DFT results

compound	symmetry	functional	energy of mixing from Cu2ZnGeTe4 and Cu2ZnGeSe4 in the I-4 structure [meV/atom]
Cu2ZnGeTeSe3	P1	GGA-PBEsol	10.91